r2SCAN+rVV10 predicts that Bi3 Sb1 Te6 (No. 11) has an average net Bader charge per Bi atom of 0.78 e, an average net Bader charge per Sb atom of 0.59 e and an average net Bader charge per Te atom of -0.49 e.
r²SCAN predicts that Pd4In3Al (R3) has an average net Bader charge per Pd atom of -0.83 e, an average net Bader charge per In atom of 0.58 e and an average net Bader charge per Al atom of 1.56 e.
r²SCAN predicts that Ca5 Ga5 Sn1 (No. 187) has an average net Bader charge per Ca atom of 1.30 e, an average net Bader charge per Ga atom of -0.82 e and an average net Bader charge per Sn atom of -2.40 e.
r2SCAN+U gives Cd2 O5 Pu1 (No. 63) an average net Bader charge per Cd atom of 1.38 e, an average net Bader charge per Pu atom of 2.71 e and an average net Bader charge per O atom of -1.09 e.
r²SCAN gives Fe6 Ir1 Rh1 (No. 123) an average net Bader charge per Fe atom of 0.35 e, an average net Bader charge per Rh atom of -0.87 e and an average net Bader charge per Ir atom of -1.26 e.
r²SCAN gives Fe2 Pd1 Rh1 (No. 123) an average net Bader charge per Fe atom of 0.65 e, an average net Bader charge per Rh atom of -0.69 e and an average net Bader charge per Pd atom of -0.61 e.
r²SCAN predicts that NbRhPtCu (I-4m2) has an average net Bader charge per Nb atom of 1.54 e, an average net Bader charge per Rh atom of -0.55 e, an average net Bader charge per Pt atom of -1.01 e and an average net Bader charge per Cu atom of 0.02 e.
r2SCAN+U+rVV10 predicts that Br5 Mn1 Na1 Sr1 (No. 15) has an average net Bader charge per Na atom of 0.90 e, an average net Bader charge per Sr atom of 1.60 e, an average net Bader charge per Mn atom of 1.32 e and an average net Bader charge per Br atom of -0.76 e.
r²SCAN gives Cr1 Mo5 V4 (No. 123) an average net Bader charge per V atom of 0.65 e, an average net Bader charge per Mo atom of -0.55 e and an average net Bader charge per Cr atom of 0.15 e.
r²SCAN gives CdCrO4 (C2/m) an average net Bader charge per Cd atom of 1.46 e, an average net Bader charge per Cr atom of 2.21 e and an average net Bader charge per O atom of -0.92 e.
r²SCAN gives ZrPt7Si2 (I4/mmm) an average net Bader charge per Zr atom of 1.98 e, an average net Bader charge per Pt atom of -0.73 e and an average net Bader charge per Si atom of 1.57 e.
r2SCAN+rVV10 gives Re1 Te2 (No. 2) an average net Bader charge per Re atom of 0.26 e and an average net Bader charge per Te atom of -0.13 e.
r²SCAN predicts that Ge3 P1 Pd4 Sr2 (No. 115) has an average net Bader charge per Sr atom of 1.42 e, an average net Bader charge per Pd atom of -0.59 e, an average net Bader charge per Ge atom of 0.01 e and an average net Bader charge per P atom of -0.52 e.
r²SCAN predicts that Bi1 O8 W1 Y2 (No. 65) has an average net Bader charge per Y atom of 2.28 e, an average net Bader charge per Bi atom of 2.26 e, an average net Bader charge per W atom of 3.15 e and an average net Bader charge per O atom of -1.25 e.
r²SCAN gives Ga3 Ge1 Pt2 Sc2 (No. 8) an average net Bader charge per Sc atom of 1.60 e, an average net Bader charge per Pt atom of -1.64 e, an average net Bader charge per Ga atom of 0.10 e and an average net Bader charge per Ge atom of -0.23 e.
r²SCAN predicts that Ca2 Ga1 P2 Rh5 (No. 127) has an average net Bader charge per Ca atom of 1.34 e, an average net Bader charge per Rh atom of -0.48 e, an average net Bader charge per Ga atom of 0.25 e and an average net Bader charge per P atom of -0.27 e.
r²SCAN predicts that Al4 Ni1 Si2 Th1 (No. 123) has an average net Bader charge per Th atom of 1.62 e, an average net Bader charge per Ni atom of -3.95 e, an average net Bader charge per Al atom of 1.68 e and an average net Bader charge per Si atom of -2.20 e.
r²SCAN predicts that Cu4 Ni1 Zn3 (No. 12) has an average net Bader charge per Ni atom of -0.16 e, an average net Bader charge per Cu atom of -0.07 e and an average net Bader charge per Zn atom of 0.15 e.
r²SCAN predicts that NdOs2B2 (Fddd) has an average net Bader charge per Nd atom of 1.66 e, an average net Bader charge per Os atom of -0.58 e and an average net Bader charge per B atom of -0.25 e.
r²SCAN gives Co1 Ga4 Sm1 (No. 63) an average net Bader charge per Sm atom of 1.44 e, an average net Bader charge per Co atom of -0.68 e and an average net Bader charge per Ga atom of -0.19 e.
r²SCAN gives Co4 Mo1 Ta1 (No. 216) an average net Bader charge per Ta atom of 1.10 e, an average net Bader charge per Mo atom of 0.26 e and an average net Bader charge per Co atom of -0.34 e.
r2SCAN+rVV10 gives Br1 Ca1 Te1 Tl1 (No. 160) an average net Bader charge per Tl atom of 0.47 e, an average net Bader charge per Ca atom of 1.51 e, an average net Bader charge per Te atom of -1.15 e and an average net Bader charge per Br atom of -0.82 e.
r2SCAN+U gives Co1 Mn1 O12 P4 (No. 15) an average net Bader charge per Co atom of 1.52 e, an average net Bader charge per Mn atom of 1.65 e, an average net Bader charge per P atom of 3.89 e and an average net Bader charge per O atom of -1.56 e.
r²SCAN gives Ge1 N2 Sn1 V4 (No. 187) an average net Bader charge per V atom of 1.25 e, an average net Bader charge per Sn atom of -0.66 e, an average net Bader charge per Ge atom of -0.82 e and an average net Bader charge per N atom of -1.77 e.
r2SCAN+rVV10 gives C30H26I2N6Pd (No. 2) an average net Bader charge per N atom of -0.58 e, an average net Bader charge per H atom of 0.07 e, an average net Bader charge per Pd atom of 0.36 e, an average net Bader charge per C atom of 0.07 e and an average net Bader charge per I atom of -0.41 e.
r²SCAN gives Sr2Pd3Sn2 (C2/m) an average net Bader charge per Sr atom of 1.37 e, an average net Bader charge per Pd atom of -0.79 e and an average net Bader charge per Sn atom of -0.18 e.
r²SCAN gives Au1 Si1 Y1 (No. 187) an average net Bader charge per Y atom of 1.83 e, an average net Bader charge per Au atom of -1.72 e and an average net Bader charge per Si atom of -0.11 e.
r²SCAN gives hexagonal BaTiS3 (No. 194) an average net Bader charge per Ba atom of 1.57 e, an average net Bader charge per Ti atom of 1.85 e and an average net Bader charge per S atom of -1.14 e.
r2SCAN+rVV10 predicts that C20H16N4O4 (No. 2) has an average net Bader charge per C atom of 0.36 e, an average net Bader charge per H atom of 0.21 e, an average net Bader charge per O atom of -1.26 e and an average net Bader charge per N atom of -1.37 e.
r²SCAN gives As3 La1 O9 (No. 63) an average net Bader charge per La atom of 2.30 e, an average net Bader charge per As atom of 2.91 e and an average net Bader charge per O atom of -1.23 e.
r²SCAN gives Ba1 Pd1 Zn1 (No. 198) an average net Bader charge per Ba atom of 1.21 e, an average net Bader charge per Pd atom of -1.10 e and an average net Bader charge per Zn atom of -0.11 e.
r2SCAN+rVV10 predicts that C12H12Br2CdN4O6 (No. 43) has an average net Bader charge per Cd atom of 1.19 e, an average net Bader charge per C atom of 0.20 e, an average net Bader charge per O atom of -0.53 e, an average net Bader charge per N atom of -0.17 e, an average net Bader charge per H atom of 0.12 e and an average net Bader charge per Br atom of -0.60 e.